First-principles data

Task: estimate the DD-r²SCANH with spin-orbit coupling result for Cs2HgZnF6 (Fm-3m).
Answer: calculated E_g 6.06 eV

Task: estimate the PBE force theorem result for the manganese rhodium aluminum germanide Mn2Rh4AlGe (P4/nmm) (transition: Curie).
Answer: θ_CW (magnetic force theorem) 611 K, magnon bandwidth from the magnetic force theorem 85 meV and force-theorem spin wave stiffness coefficient 351 meV Å²

Q: What does r²SCAN+rVV10 give for the silver vanadium oxide Ag6V2O7 (R-3)?
A: The net magnetic moment μ is 0.00 Bohr magnetons per atom.

Q: What does r2SCAN meta-GGA give for PaNS (P4/nmm)?
A: The cell volume per atom is 16.4 Å^3/atom.

Q: What does r2SCAN meta-GGA give for the iron rhodium oxide Fe3RhO6 (R3)?
A: The formation energy is -1.47 eV/atom.

Q: What does DFT-LDA give for ordered BiI1.5Cl1.5 (C2)?
A: The density ρ is 5.21 g/cm^3.

Q: What does r²SCAN+U fit to orders, Monte Carlo give for Ca4MnO5 (R-3m) (transition: Néel)?
A: The T_N from exchange constants fitted to spin-configuration energies is 86 K.

Task: estimate the r2SCAN meta-GGA result for the lithium magnesium platinum antimonide LiMgPtSb (F-43m).
Answer: shear modulus of elasticity 34 GPa and tensile modulus 90 GPa

As measured, BaTa2O6 (hexagonal, P6/mmm) has a density of 7.65 g/cm³ (experimental density).
Task: estimate the DFT (PBE) result for BaTa2O6 (Imma).
Answer: density ρ 6.56 g/cm^3, energy relative to competing phases 106 meV atom⁻¹ and E_coh per atom 7.01 eV/atom

Q: What does r2SCAN meta-GGA give for the thallium copper manganese sulfide TlCuMnS2 (I-4m2)?
A: The net magnetic moment μ is 0.00 Bohr magnetons per atom.

As measured, VH0.5 (alloy) has a bulk modulus of 193.5 GPa (298 K, DAC XRD compression).
Task: estimate the DFT (PBE) result for the vanadium hydride V2H (P4/nmm).
Answer: bulk modulus 186 GPa

Q: What does DFT (PBE) give for RbAlSbCl7 (Cc)?
A: The formation energy is -1.46 eV/atom.

Task: estimate the DFT (PBE) result for the chromium cobalt boride CrCoB2 (Pmmn).
Answer: calculated E_g 0.00 eV

Task: estimate the PBEsol+DMFT at 600 K with a fixed double counting, paramagnetic result for the cobalt aluminum silicide Co2AlSi2 (P3m1) (double counting: fixed, kelvin: 600).
Answer: paramagnetic DMFT band gap 0.0 eV, correlation-induced mass enhancement calculated with DMFT 1.2, DMFT electronic specific heat coefficient per formula unit 3.8 mJ/(mol K²), largest long-time local moment (z component, paramagnetic DMFT) 0.0 μB and maximum root-mean-square z component of the instantaneous local moment in DMFT 1.30 μB

Q: What does derived from the RPA on formation and cohesion (on PBEsol's orbitals) give for intermetallic CaBi2 (Cmcm)?
A: The formation energy per calcium atom in the random phase approximation is -1.70 eV.

Q: What does r2SCAN meta-GGA give for ScPO4 (P6_422)?
A: The net magnetic moment μ is 0.00 Bohr magnetons per atom.

Task: estimate the r2SCAN meta-GGA result for the copper manganese oxide CuMn7O12 (Imm2).
Answer: cell volume per atom 9.6 Å^3/atom

Q: What does HSE06 hybrid DFT give for ScCrO2(OH)2 (Fdd2)?
A: The calculated E_g is 4.67 eV.

Task: estimate the r2SCAN meta-GGA result for the vanadium molybdenum nitride VMoN2 (P6_3/mmc).
Answer: formation energy -0.91 eV/atom

Task: estimate the r2SCAN meta-GGA result for intermetallic NaAu (Fd-3m).
Answer: net magnetic moment μ 0.00 Bohr magnetons per atom

Task: estimate the r²SCAN+U+V (U and V by linear response) result for the iron chloride FeCl2 (C2/m) (element: Fe).
Answer: E_g (r2SCAN+U+V) 4.24 eV

Task: estimate the r²SCAN+U result for the chromium niobium vanadium oxide CrNbVO6 (Pna2_1).
Answer: cell volume per atom 10.4 Å^3/atom

Q: What does DFT (PBE) give for the rubidium aluminum fluoride RbAlF4 (I4_1/a)?
A: The net magnetic moment μ is 0.00 Bohr magnetons per atom.

Task: estimate the HSE06 hybrid DFT result for PtBi2O2S2 (Immm).
Answer: cell volume per atom 18.1 Å^3/atom

Task: estimate the r2SCAN meta-GGA result for CrIr2Zn (P63/mmc) (no spin).
Answer: formation energy -0.15 eV/atom

Task: estimate the r²SCAN+rVV10 result for the magnesium indium selenide MgIn2Se4 (R-3m).
Answer: formation energy -0.91 eV/atom

Task: estimate the r²SCAN+U+rVV10 result for the lithium manganese vanadium iodide LiMnVI6 (P312).
Answer: formation energy -0.84 eV/atom

Task: estimate the r2SCAN meta-GGA result for ZnPbB2O5 (C2).
Answer: net magnetic moment μ 0.00 Bohr magnetons per atom

Task: estimate the r²SCAN+U result for Li3Fe5O12 (R3).
Answer: cell volume per atom 9.6 Å^3/atom

Q: What does HSE06 hybrid DFT give for PbSCNCl (Pnma)?
A: The calculated smallest valence-to-conduction band separation at the same k-point is 3.98 eV.

Q: What does HSEsol give for ZnLi2SiSe4 (P2_1/c)?
A: The calculated smallest valence-to-conduction band separation at the same k-point is 3.38 eV, the density ρ is 3.83 g/cm^3 and the energy relative to competing phases is 32 meV atom⁻¹.

Q: What does HSEsol give for Zn2BPS6 (C2)?
A: The net magnetic moment μ is 0.00 Bohr magnetons per atom.